Computed values

With DFT-LDA, we obtain for a sheet of HfNbS4 (+2% biaxial strain in its plane) a density of states N(E) averaged over approximately EF ± 0.2 eV of 0.429 states/eV per atom, an E(ε) − E(0) of 8.885 meV/atom and a mean in-plane stress (σxx + σyy)/2 (negative in compression) of 2.025 N/m.